First-principles data

PET-OMat-S (machine-learned potential) run on InGa₃P₃As (Pm, #6) finished: mean atomic volume = 22.9 Å3/atom
r2SCAN run on Nb3WV2C6 (Pm) finished: cell parameter a = 5.363 angstrom, lattice parameter b = 3.086 angstrom, lattice parameter c = 7.508 angstrom